formula, space group, theory, result
SrCaMgAs2, Cmc21, PET-OMat-S+D3(BJ) (machine-learned potential), θ_D^el 315.8 K
chalcopyrite lithium gallium selenide, -, r2SCAN+D3(BJ)-ATM, conduction-band effective mass 0.28 m0